* Ti₃MoAl₂C₂ (space group P3m1, No. 156): HSE06 hybrid DFT elastic constant C33 318.7 GPa, elastic constant C44 137.6 GPa, Poisson's ratio (Hill average) 0.180, longitudinal speed of sound in a polycrystal 8.432 km/s, transverse speed of sound in a polycrystal 5.266 km/s, elastic Debye temperature 726.6 K
* HfZrCN (space group I4₁md, No. 109): DFT (PBEsol) elastic constant C33 549.2 GPa, elastic constant C44 171.3 GPa, Poisson's ratio (Hill average) 0.202, longitudinal speed of sound in a polycrystal 7.130 km/s, transverse speed of sound in a polycrystal 4.359 km/s, elastic Debye temperature 625.0 K
* Ta2NbSi3C6 (space group P3m1): DFT (PBEsol) elastic constant C33 383.4 GPa, elastic constant C44 22.59 GPa, Poisson's ratio (Hill average) 0.359
* YVB₄ (space group P6/mmm, No. 191): DFT (PBEsol) elastic constant C33 423.4 GPa, elastic constant C44 226.4 GPa, Poisson's ratio (Hill average) 0.128, longitudinal speed of sound in a polycrystal 9.869 km/s, transverse speed of sound in a polycrystal 6.448 km/s, elastic Debye temperature 994.3 K
* Ti₂TaAlC₂ (space group P3m1, No. 156): DFT (PBEsol) elastic constant C33 315.0 GPa, elastic constant C44 146.8 GPa, Poisson's ratio (Hill average) 0.203, longitudinal speed of sound in a polycrystal 7.157 km/s, transverse speed of sound in a polycrystal 4.371 km/s, elastic Debye temperature 616.7 K
* Ti₆RhTe₂ (space group P-62m, No. 189): DFT (PBEsol) elastic constant C33 194.0 GPa, elastic constant C44 71.23 GPa, Poisson's ratio (Hill average) 0.307, longitudinal speed of sound in a polycrystal 5.605 km/s, transverse speed of sound in a polycrystal 2.957 km/s, elastic Debye temperature 380.1 K
* FeZn₃Te₄ (space group P-42m, No. 111): DFT (PBEsol) elastic constant C33 66.99 GPa, elastic constant C44 28.52 GPa, highest zone-centre vibration of the computed cell 222.4 cm⁻¹, largest spin moment on one atom 3.085 μB, Poisson's ratio (Hill average) 0.316, longitudinal speed of sound in a polycrystal 3.690 km/s
* LaAu₂AgAl₂ (space group P-3m1, No. 164): DFT (PBEsol) elastic constant C33 122.5 GPa, elastic constant C44 39.07 GPa, Drude plasma energy (mean over directions) 4.979 eV, Drude plasma energy (in the basal plane) 5.570 eV, Drude plasma energy (along c) 3.513 eV, resistivity times mean free path, ρλ (mean over directions) 12.99 10⁻¹⁶ Ω m²
* MoCu₃Al₂ (space group P4/mmm, No. 123): DFT (PBEsol) elastic constant C33 187.1 GPa, elastic constant C44 136.8 GPa, Poisson's ratio (Hill average) 0.295, longitudinal speed of sound in a polycrystal 6.071 km/s, transverse speed of sound in a polycrystal 3.274 km/s, elastic Debye temperature 464.0 K
* NaSrLaBr6 (space group P3): HSE06 hybrid DFT elastic constant C33 45.08 GPa, elastic constant C44 18.97 GPa, Poisson's ratio (Hill average) 0.304, longitudinal speed of sound in a polycrystal 3.303 km/s, transverse speed of sound in a polycrystal 1.753 km/s, elastic Debye temperature 188.7 K
* LaCu₄Zn₂ (space group I4/mmm, No. 139): DFT (PBEsol) elastic constant C33 194.7 GPa, elastic constant C44 38.50 GPa, Poisson's ratio (Hill average) 0.320, longitudinal speed of sound in a polycrystal 4.450 km/s, transverse speed of sound in a polycrystal 2.290 km/s, elastic Debye temperature 310.0 K
* Cu₂TiAs₂ (space group P-3m1, No. 164): HSE06 hybrid DFT elastic constant C33 177.1 GPa, elastic constant C44 61.62 GPa, Poisson's ratio (Hill average) 0.302, longitudinal speed of sound in a polycrystal 5.235 km/s, transverse speed of sound in a polycrystal 2.789 km/s, elastic Debye temperature 367.9 K